[RPBE-D3//r2SCAN+rVV10] β-phase Si3N4(10-10) with 4.5 NH2 and 4.5 NH per square nanometre and O2 adsorbed on it, coverage 0.76 per nm², reacted: split into O (on Si) and NOH2 (with NH2 from the surface, unbound), 1 O-O bond opened (remark: not checked against measurements; other products may be lower): reactive adsorption energy relative to the gas-phase molecule (negative = exothermic) = -0.32 eV
[RPBE-D3//r2SCAN+rVV10] InMe3 adsorbed on bare amorphous Al2O3, coverage 0.90 per nm², reacted: split into InC2H6 (on O) and CH3 (on Al), 1 In-C bond opened (remark: not checked against measurements; one small patch, and a learned potential made the glass; other products may be lower): reactive adsorption energy relative to the gas-phase molecule (negative = exothermic) = -1.97 eV
[HSE06-D3//r2SCAN+rVV10] SiH2Cl2 adsorbed on bare Si(111), with adatoms and rest atoms (2×2), coverage 0.65 per nm², reacted: split into SiH2Cl (on Si) and Cl (on Si), 1 Si-Cl bond opened (remark: the same calculation in r2SCAN+rVV10 missed its lab check; other products may be lower): reactive adsorption energy relative to the gas-phase molecule (negative = exothermic) = -2.39 eV
[r2SCAN+rVV10] ZrCp(NMe2)3 adsorbed on fluorinated rutile SnO2(110), with 4.7 terminal F and 4.7 bridging F per nm², coverage 0.78 per nm², reacted: its Zr on 2 F, rearranged, and in the adsorbate 5 Zr-C bonds opened and 1 C-N bond formed (remark: not checked against measurements; electrons probably enter the slab's conduction band, so it's sensitive to the cell and method; depends on the slab's thickness; other products may be lower): reactive adsorption energy relative to the gas-phase molecule (negative = exothermic) = -3.02 eV
[rev-vdW-DF2//r2SCAN+rVV10] adsorbed MoCl5 on β-Ga2O3(010) after fluorination to 2.9 terminal plus 8.7 bridging F per nm², coverage 0.73 per nm², reacted: split into MoFCl4 (with F from the surface, on F and Ga) and Cl (on Ga), 1 Mo-Cl bond opened (remark: not checked against measurements; the surface is metastable, as it has a lower form; other products may be lower): reactive adsorption energy relative to the gas-phase molecule (negative = exothermic) = -1.72 eV
[rev-vdW-DF2//r2SCAN+rVV10] ZnEt2 adsorbed on bare 4H-SiC(11-20), coverage 0.93 per nm², reacted: split into ZnC2H5 (on C and Si) and C2H5 (on Si), 1 Zn-C bond opened (remark: the same calculation in r2SCAN+rVV10 missed its lab check; other products may be lower): reactive adsorption energy relative to the gas-phase molecule (negative = exothermic) = -3.08 eV
[ωB97M-V//r2SCAN+rVV10] CF2 adsorbed on bare Ge(111), with adatoms and rest atoms (2×2), coverage 0.60 per nm², reacted: its C on 2 Ge, inserted into a surface bond, and in the surface 1 Ge-Ge bond opened (remark: the same calculation in r2SCAN+rVV10 missed its lab check; other products may be lower): reactive adsorption energy relative to the gas-phase molecule (negative = exothermic) = -2.25 eV
[RPBE-D3//r2SCAN+rVV10] atomic N adsorbed on bare monoclinic WO3(001), coverage 0.92 per nm², reacted: NO (with O from the surface, on W) (remark: not checked against measurements; other products may be lower): reactive adsorption energy relative to the gas-phase molecule (negative = exothermic) = -2.08 eV
[r2SCAN+rVV10] SiH2I2 on the (111) face of fluorinated bixbyite In2O3 with 3.4 bridging F/nm², coverage 0.56 per nm², reacted: split into SiH2I (on O) and I (on In), 1 I-Si bond opened (remark: not checked against measurements; other products may be lower): reactive adsorption energy relative to the gas-phase molecule (negative = exothermic) = -2.57 eV
[rev-vdW-DF2//r2SCAN+rVV10] O3 adsorbed on GaN(10-10), with one NH2 on each top Ga and one H on each top N, coverage 1.01 per nm², reacted: split into NOH2 (with NH2 from the surface, unbound) and O2 (on Ga), 1 O-O bond opened (remark: not checked against measurements; other products may be lower): reactive adsorption energy relative to the gas-phase molecule (negative = exothermic) = -1.54 eV
[rev-vdW-DF2] MgCp2 adsorbed on bare TiN(111), ending in Ti, coverage 1.08 per nm², reacted: split into MgC10H6 (on Ti) and 4 × H (on Ti), 1 Mg-C and 4 C-H bonds opened (remark: the same calculation in r2SCAN+rVV10 missed its lab check; other products may be lower): reactive adsorption energy relative to the gas-phase molecule (negative = exothermic) = -8.79 eV
[rev-vdW-DF2] HBr adsorbed at the bare WC(0001) surface terminated by W atoms, coverage 1.14 per nm², reacted: split into Br (on W) and H (on W), 1 Br-H bond opened (remark: the same calculation in r2SCAN+rVV10 missed its lab check; other products may be lower): reactive adsorption energy relative to the gas-phase molecule (negative = exothermic) = -3.49 eV
[RPBE-D3//r2SCAN+rVV10] trisilylamine adsorbed on fluorinated rutile TiO2(110), with 5.2 terminal F and 5.2 bridging F per nm², coverage 0.87 per nm², reacted: split into Si3NH7F2 (with F2 from the surface, unbound) and H2 (unbound), 2 Si-H bonds opened and 1 H-H bond formed (remark: not checked against measurements; electrons probably enter the slab's conduction band, so it's sensitive to the cell and method; depends on the slab's thickness; the surface is metastable, as it has a lower form; other products may be lower): reactive adsorption energy relative to the gas-phase molecule (negative = exothermic) = -2.99 eV